DFT results

According to PBEsol on HSE06 geometries, a titanium–germanium defect pair (TiAl–GeAl) in AlN (charge -1, spin 1/2, about Cs symmetry, nucleus: Ti with 4 N at 1.88 to 2.20 Å and 1 Ge at 2.62 Å, part of the defect and with the most spin) (remark: transition-metal guests' couplings missed their lab check; much of the isotropic part may be the PAW potential's error; the orbital term is left out, and may be large) has an A_iso(⁴⁷Ti) of 24.0 MHz.
According to DFT (LDA), a GaSe-type Ga₂SeTe homobilayer with Se-terminated inner faces, Te-terminated outer faces and Ga pairs mid-layer, sliding from the AbbA BccB to the AbbA CaaC stacking (site order: bottom to top, uppercase = anion) (remark: not checked against measurements) has a 2D elastic tensor component C11 of one layer of 71.2 N/m and a 2D elastic tensor component C12 of one layer of 16.0 N/m.
According to r2SCAN+rVV10, a (001) slab of ZrO₂ in the monoclinic P21/c phase between shorted Ir(110) capacitor plates (8 cation planes thick, clamped to the polar phase's lattice, twofold axis a along the polar phase's long axis, fcc Ir strained to fit the film, abrupt single-domain model, at the narrower of its two interfaces) (remark: not checked against measurements) has an interfacial separation (outermost film cations to first electrode plane) of 2.65 Å, an interface-plane rumpling on the electrode side of 0.12 Å, a net charge of the nearer electrode half by Bader partitioning, normalised to interface area of -0.09 e/nm², an average net charge on the film's outermost oxygen atoms from Bader analysis of -1.19 e and a maximum height of the film's O atoms above its outermost cation plane of 1.00 Å.
At the PBEsol on r2SCAN geometries level, N on O's site (1.6 Å into the amorphous HfO2 from the electrode's outer plane; nearest its centre are N at 0.0 Å, Al at 1.8 Å and Hf at 2.0 Å) in a stack of metal-insulator-metal stack (amorphous HfO₂, Ti₃AlC(001) electrodes) (remark: atoms' shifts narrowly missed their lab check; one small model of the interface; the stack's own moments are left out) shows a change in initial-state O 1s binding energy caused by the defect at one atom 2.9 Å from its centre of -0.05 eV, a change in initial-state O 1s binding energy caused by the defect at one atom 3.0 Å from its centre of -0.04 eV, a change in O 1s binding energy on introducing the defect (initial-state model, 2-atom average at 3.2 Å from the defect centre) of -0.09 eV, a change in initial-state O 1s binding energy caused by the defect at one atom 3.4 Å from its centre of -0.11 eV, a change in initial-state Ti 2p binding energy caused by the defect at one atom 3.5 Å from its centre of 0.02 eV and a change in initial-state Hf 4f binding energy caused by the defect at one atom 3.7 Å from its centre of -0.02 eV.
According to r2SCAN+rVV10, a Pca2_1 Hf₀.₅Zr₀.₅O₂(111) ferroelectric capacitor with Pt(111) electrodes under short-circuit boundary conditions (6 cation planes thick, ordered alloy, fcc Pt strained to fit the film, abrupt single-domain model, polarization counted from cubic fluorite, with 1/2 O added and 1/2 H added for each outermost cation at its top interface, polarized away from the top interface, at the interface that the polarization points toward) (remark: not checked against measurements; an electrode reconstructed) has a number of contacts from film Hf to electrode Pt, normalized by interface area of 13.3 per nm², a d_min(Hf_film–Pt_electrode) of 2.91 Å and an average Hf(film)–Pt(electrode) bond length of 3.29 Å.
According to DFT-r2SCAN, Si on Hf's site next to Y on Hf's site in HfSiO4 in I41/amd (charge -1, Cs symmetry, atom: the defect's Si, with 5 O and 1 Si as neighbours) has an Einstein frequency along the stiffest axis (all other atoms fixed) of 499 cm^-1, a second-highest vibrational wavenumber from the single-atom partial Hessian (all other atoms frozen) of 487 cm^-1 and an Einstein-oscillator wavenumber ν̃_E for one atom vibrating along its axis of smallest force constant in an otherwise rigid lattice of 368 cm^-1.
At the DFT-HSE06 level, N on O's site next to a vacancy of In in InGaZnO4 in P2/m (Ga and Zn ordered in rows, charge -1, spin 1/2, on the In site with 6 O at a mean 2.19 Å and the O site with 1 Ga and 3 In at a mean 2.15 Å, about C1 symmetry, nucleus: Zn with 4 O at 1.93 to 2.10 Å, 2.92 Å from the atom with the most spin) (remark: this charge is never the stable one) shows a C_Q(⁶⁷Zn) of 21.0 MHz, a η_EFG of 0.30, a Voronoi atomic spin population ρ of 0.001 electrons and a d contribution to the site's PAW-sphere spin magnetisation of 0.001 electrons.
According to rev-vdW-DF2, Pd in place of one Ti atom 1.3 Å below the Si-terminated C49-TiSi2(021) surface (axes a < c < b, Pd relaxes off the site) (remark: the real surface would probably be partly covered by its own adatoms) has a height of Pd relative to the top atomic plane of the clean surface of -0.23 Å, an off-site displacement of Pd of 1.28 Å, a nearest-neighbor Pd–Si distance of 2.39 Å, a QTAIM charge of Pd of -0.63 e and a largest host-lattice atomic displacement u_max of 0.91 Å.
According to LDA + Kubo-Greenwood on PBEsol geometries, randomly placed Rh atoms on W sites in W in Im-3m (3.0 per 100 lattice sites, atoms at rest, averaged over directions) has a residual resistivity ρ_0 of 17.6 μΩ·cm and a ρ_res/c (c = defect concentration) of 5.9 μΩ cm per % of sites.
At the optB88-vdW//rev-vdW-DF2 level, the reaction Rh(Me-amd)(CO)2* → Rh(Me-amd)(CO)* + CO* on Rh(111) precovered with 1.9 Me-amd per nm² (1.57 nm² cell, Me-amd: N,N'-dimethylacetamidinate) (remark: the same calculation in rev-vdW-DF2 missed its lab check on clean surfaces' barriers; it binds differently on the clean surface) shows a transition-state destabilization relative to the clean surface, both energies referenced to the gas (positive = less stable) of 0.18 eV.
At the r2SCAN on HSE06 geometries level, a substitutional molybdenum impurity at the aluminum site (MoAl) in α-Al₂O₃ (charge +2, spin 1/2, about C1 symmetry, nucleus: Al with 6 O at 1.83 to 2.00 Å, 3.58 Å from the atom with the most spin) (remark: the isotropic part lacks core polarization) shows an isotropic component of the aluminum-27 hyperfine interaction of 13.7 MHz and a ²⁷Al dipolar hyperfine coupling b (A_∥ = a_iso + 2b) of 1.53 MHz.
According to PBEsol ΔSCF on r2SCAN+rVV10 geometries, a C atom (in a molecule with no bond to the surface; bonded to 2 H, C and Si) of intact adsorbed Si(nPr)(OMe)3 on TMS-functionalized α-cristobalite SiO₂(101) with 2.4 O-TMS and 2.4 OH per nm² (areal coverage of 0.61 per square nanometer) (remark: its lab check passed, but had no case like this; one of several forms of this termination) has an E_B(C 1s) (adsorbate-free surface E_vac = 0, calibrated to one experimental line) of 289.53 eV.
At the DFT-HSE06 level, a magnesium–aluminum defect pair (MgSi–AlSi) in beta-Si₃N₄ (charge 0, spin 1/2, about C1 symmetry, nucleus: N with 3 Si at 1.72 to 1.74 Å, 2.75 Å from the atom with the most spin, mean of 2 alike) shows a PAW-sphere p spin population of the atom of 0.021 electrons.
At the harmonic transition-state theory on r2SCAN+rVV10//rev-vdW-DF2 level, adsorbed AlH(CH₃)₂ splitting into adsorbed AlH(CH₃) and CH₃ on the η2-CuAl(001) slab (Al/Cu-terminated, axes b < c < a) (remark: the same calculation in rev-vdW-DF2 missed its lab check on barriers; no saddle was found on the path) shows a log₁₀ of the forward rate constant k_f (s⁻¹) at 200 °C of 10.7, a log₁₀ of the forward rate constant k_f (s⁻¹) at 300 °C of 11.4, a log₁₀ of the forward rate constant k_f (s⁻¹) at 400 °C of 11.9, a log10 of the reverse rate coefficient in s⁻¹ per surface site at 300 °C, for unit coverages of the reacting species of 9.6 and a base-10 logarithm of the reactive sticking coefficient at 300 °C of 0.0.
At the LAK ΔSCF on r2SCAN geometries level, a Zn atom (neighbours O at 1.90, 1.99, 2.04 and 2.04 Å; nearest metal Ga at 2.62 Å; 2.44 Å from the defect) at interstitial H (charge +1; as a hydroxyl; nearest metals Zn at 2.4 Å, Zn at 2.6 Å, Zn at 2.8 Å, Ga at 2.9 Å and In at 3.0 Å) in a-InGaZnO (In:Ga:Zn = 1:1:2) (remark: not checked against measurements; a learned potential made the glass; includes a lasting rearrangement of the glass; without the cell's charged background, about 0.2 eV higher per unit of positive charge) shows a ΔBE(Zn 2p) relative to the Zn mean in the defect-free film of 0.35 eV.
According to DFT-r2SCAN, the titanium vacancy (VTi) in anatase TiO₂ in I4₁/amd (total magnetic moment 0 μB for q = -2 and 1 μB for q = -3, metastable configuration at q = -2) (remark: one charge is never the lowest (negative U); one vibration describes it poorly; the host also self-traps holes; from an extrapolated curve; such barriers missed their lab check, and real ones can be far lower) has a ΔE_b for hole capture, q = -3 (classical, from potential energy curves along the configuration coordinate) of 0.45 eV.
At the DFT-r2SCAN level, β-Ga₂O₃:Pb (C2/m, [Pb] = 6.3×10²⁰ cm⁻³, on 1.67% of Ga sites) (neutral dopant in a periodic supercell, site coordinated by 6 O, undoped r2SCAN lattice parameters, C_s site symmetry, without SOC) (remark: not checked against measurements; another form is close in energy, and other methods may prefer it) shows a computed center of gravity of the minority-spin in-gap impurity band relative to the valence-band maximum of 2.73 eV, a computed lower edge of the minority-spin impurity band in the gap relative to the VBM of 2.50 eV, a computed upper limit of the minority-spin band of impurity gap states above the valence-band maximum (VBM) of 2.79 eV, an electron filling of the in-gap impurity band (minority spin) of 0.0 %, a Pb-projected weight of the in-gap impurity band (minority spin) of 35 % and a contribution from the neighbours of Pb to the impurity band in the band gap (minority spin) of 46 %.
At the ωB97M-V/SMD//B3LYP-D4 with 12 explicit outer waters level, the aqueous equilibrium [Ce(H2O)9]⁴⁺ + C5H7O2⁻ ⇌ [Ce(C5H7O2)(H2O)6]³⁺ + 3 H2O (ligand, in any protonation state: acetylacetonate) (remark: this method missed its lab check; the method's mean absolute error on like measurements is 2.5 log units) shows a log10 of the association constant at 25 °C of 13.5 and a Δ_rG° at 25 °C of -76.9 kJ mol⁻¹.
At the BEEF-vdW on rev-vdW-DF2 geometries level, an ordered monolayer of the aminosilane C12H29NSi (O-H* + R-SiMe2(NMe2) → O-SiMe2R* + HNMe2, R = octyl) on 4H-SiC(0001), with one OH on each top Si atom (remark: this kind of calculation missed its lab check; on the hexagonally stacked one of this polytype's two terraces) shows a grafting density σ with minimum energy per molecule (σ = 2.04, 2.44 or 3.05) of 2.04 molecules/nm².
At the DFT-r2SCAN level, Na interstitial in a-Ru₈₀P₂₀ (atom relaxed after insertion at the largest voids, unweighted mean over sites) (remark: not checked against measurements; a learned potential made the glass; other atoms move most in some hops) shows a saddle-point solution energy of the lowest-barrier hop vs. bulk Na of 3.92 eV.
According to DFT-r2SCAN, Pt on Ge's site in rutile GeO2 in P42/mnm (in its lowest form at each charge) (remark: the supercell may bias an open shell's anisotropy; not checked against measurements) has a lowest principal value of the defect elastic dipole, q = +1, Fermi energy at the valence-band maximum (expansion positive) of 5.4 eV, an elastic dipole tensor, middle principal component, q = +1, E_F at VBM, positive if the defect expands the lattice of 7.0 eV and an elastic dipole tensor, max. principal value (q = +1, E_F at VBM, > 0 for expansion) of 13.7 eV.
According to HSE06 (relaxed in HSE06), hydrogen interstitial (H_i) in amorphous In-Si oxide with In:Si = 5:1 (remark: a learned potential made the glass; not checked against measurements; the RPA puts such levels lower in energy; some of its traps are shallow in r2SCAN, and may ionise in a larger cell) has a std. dev. over samples of the +1/-1 transition energy level, most stable site for each charge of 0.10 eV.
According to r2SCAN+rVV10, rock salt GaN with Fe on 4.17% of the cation sites (stress-free, one quasi-random Ga46Fe2N48 cell) has an ECN(Ga) of 6.0, an average bond distance of Ga to its bonded neighbors of 2.105 Å, an ECN(Fe) of 6.0, an average bond distance of Fe to its bonded neighbors of 2.133 Å, an ECN(N) of 6.0 and an average bond distance of N to its bonded neighbors of 2.106 Å.
At the TASK level, interstitial O near the interface of amorphous La2O3 on amorphous SiO2 (2.0 Å into the amorphous SiO2 from interface 1, bonded to 1 La + 1 O + 1 Si at charge 0, bonded to 2 Si at charge -2) (remark: one site in one model; one charge is only metastable; includes a wider rearrangement of the stack; not converged with the cell's size; the same calculation in HSE06 missed its lab check) shows a defect level (0/-2) above E_V of a-La₂O₃ of -0.02 eV.